Computed values

stannite copper cadmium tin selenide (space group I$\bar{4}$2m, no. 121), (001)-plane biaxial strain: -2.4%, cell clamped out of plane / PBEsol / wavenumber of the lowest-lying optical phonon at the Brillouin zone centre (negative if imaginary): 36.15 1/cm
Fe$_{3}$Ir$_{6}$GeSi$_{2}$ (space group P$\bar{3}$m1, no. 164) / MACE-MPA-0 (machine-learned potential) / wavenumber of the lowest-lying optical phonon at the Brillouin zone centre (negative if imaginary): -35.85 1/cm
LiBiO2 (space group I41/amd) / PW91 / wavenumber of the lowest-lying optical phonon at the Brillouin zone centre (negative if imaginary): -160.8 1/cm
WTiCAl (space group R3m, no. 160) / MACE-MPA-0 (machine-learned potential) / wavenumber of the lowest-lying optical phonon at the Brillouin zone centre (negative if imaginary): 144.3 1/cm
Ga4AlSbAs4 (space group R3m) / SevenNet-0 (machine-learned potential) / wavenumber of the lowest-lying optical phonon at the Brillouin zone centre (negative if imaginary): 31.59 1/cm
ZrTa$_{2}$C$_{3}$ (zirconium tantalum carbide) (space group P$\bar{3}$m1, no. 164), +2.4% [0001] uniaxial strain, lateral dimensions fixed / r²SCAN / wavenumber of the lowest-lying optical phonon at the Brillouin zone centre (negative if imaginary): 85.53 1/cm
alpha-nickel(II) sulfide (space group P6$_{3}$/mmc, no. 194), -1% [1$\bar{1}$00] uniaxial strain / SevenNet-l3i5 (machine-learned potential) / wavenumber of the lowest-lying optical phonon at the Brillouin zone centre (negative if imaginary): 93.38 1/cm
CdHgSeTe (space group R3m), +3% biaxial strain in the (0001) plane, other dimensions held / PBE / wavenumber of the lowest-lying optical phonon at the Brillouin zone centre (negative if imaginary): 26.13 1/cm
PtNi$_{3}$Ge$_{2}$Si$_{2}$ (space group Pm, no. 6) / SevenNet-l3i5 (machine-learned potential) / wavenumber of the lowest-lying optical phonon at the Brillouin zone centre (negative if imaginary): 83.95 1/cm
ordered In$_{0.5}$Al$_{0.5}$P$_{0.5}$As$_{0.5}$ (space group Pmm2, no. 25) / PBEsol / wavenumber of the lowest-lying optical phonon at the Brillouin zone centre (negative if imaginary): 76.87 1/cm
ordered Cd$_{0.25}$Hg$_{0.25}$Zn$_{0.5}$S (space group P3m1, no. 156) / MACE-MPA-0 (machine-learned potential) / wavenumber of the lowest-lying optical phonon at the Brillouin zone centre (negative if imaginary): 27.89 1/cm
Al2Cu (space group I4/mmm), at 6 GPa / PBEsol / wavenumber of the lowest-lying optical phonon at the Brillouin zone centre (negative if imaginary): 182.7 1/cm
ordered In$_{0.5}$Al$_{0.5}$N (space group Pmc2$_{1}$, no. 26), (001)-plane biaxial strain: +2.4%, cell clamped out of plane / PBE / wavenumber of the lowest-lying optical phonon at the Brillouin zone centre (negative if imaginary): 95.77 1/cm
M-type yttrium tantalate / PBEsol / wavenumber of the lowest-lying optical phonon at the Brillouin zone centre (negative if imaginary): 115.5 1/cm
AlBNAs (space group P-6m2) / PBE+D3(BJ) (remark: doubtful) / wavenumber of the lowest-lying optical phonon at the Brillouin zone centre (negative if imaginary): -107.2 1/cm / average ε$_{∞}$: 11.92 / polarization-averaged long-wavelength refractive index: 3.453
SnSiGe2 (space group P3m1), +3% biaxial strain in the (0001) plane / PBE / wavenumber of the lowest-lying optical phonon at the Brillouin zone centre (negative if imaginary): 51.57 1/cm
ordered Cd$_{0.8}$Hg$_{0.2}$Se (space group I$\bar{4}$, no. 82) / PBEsol / wavenumber of the lowest-lying optical phonon at the Brillouin zone centre (negative if imaginary): 34.37 1/cm
In3PSb2 (space group I-4m2), +1.5% biaxial strain in the (001) plane / PET-MAD-S 1.6 (machine-learned potential) / wavenumber of the lowest-lying optical phonon at the Brillouin zone centre (negative if imaginary): 40.57 1/cm
ZrMoN$_{2}$ (zirconium molybdenum nitride) (space group P$\bar{6}$m2, no. 187) / PET-MAD-S 1.6 (machine-learned potential) / wavenumber of the lowest-lying optical phonon at the Brillouin zone centre (negative if imaginary): -146.5 1/cm
tetragonal zirconia, under 2.5 GPa pressure / PBE / wavenumber of the lowest-lying optical phonon at the Brillouin zone centre (negative if imaginary): 112.7 1/cm
tetragonal hafnium oxide, (001) in-plane biaxial strain of -3% / PBEsol / wavenumber of the lowest-lying optical phonon at the Brillouin zone centre (negative if imaginary): 117.6 1/cm / average ε$_{∞}$: 5.135; vs experimental value: unstrained HfO2 (phase not stated): electronic permittivity = 4 (from refractive index squared)
HfCoRuSi$_{2}$ (hafnium cobalt ruthenium silicide) (space group Cmme, no. 67) / PET-OMat-S (machine-learned potential) / wavenumber of the lowest-lying optical phonon at the Brillouin zone centre (negative if imaginary): 67.62 1/cm
GaAl$_{2}$As$_{2}$Sb (space group P3m1, no. 156) / LDA / wavenumber of the lowest-lying optical phonon at the Brillouin zone centre (negative if imaginary): 48.29 1/cm
intermetallic Ni$_{3}$Au$_{2}$Ag$_{3}$Sn$_{4}$ (space group P2/m, no. 10) / SevenNet-0 (machine-learned potential) / wavenumber of the lowest-lying optical phonon at the Brillouin zone centre (negative if imaginary): -50.45 1/cm